Computed values

Ga2Al5SiP2Sb6 (P1, triclinic), widely separated impurity pair by BEEF-vdW (remark: doubtful: it includes the strain energy of another functional's geometry) → energy change ΔE on forming the pair from isolated defects -0.113 eV
ZnW8N9 (R3m, rhombohedral), widely separated impurity pair by r2SCAN+SOC (remark: doubtful: it includes the strain energy of another functional's geometry) → energy change ΔE on forming the pair from isolated defects 0.147 eV
Mg7CoGe6O21 (P-1, triclinic), closely spaced dopants by SevenNet-0 (machine-learned potential) → energy change ΔE on forming the pair from isolated defects 0.629 eV
Pd7WAl16 (P4/mmm, tetragonal), widely separated impurity pair by PET-OMat-S (machine-learned potential) → energy change ΔE on forming the pair from isolated defects -0.026 eV